DFT results

MoPt2-type Pt2W (010) surface, 9.9 Å film; EAM (force field); specific surface energy: 2.2 J/m^2
ZnPt2Rh (100) surface (I4/mmm), 5.8 Å film; WC (remark: doubtful: it includes the strain energy of another functional's geometry); specific surface energy: 2.3 J/m^2
ordered Ga0.6Al0.4P0.6Sb0.4 (11-20) surface (R3m), 4.0 Å film; r2SCAN; specific surface energy: 0.5 J/m^2
AgMgCl3 (11-20) surface (R-3), 6.5 Å film; HSE06; specific surface energy: 0.2 J/m^2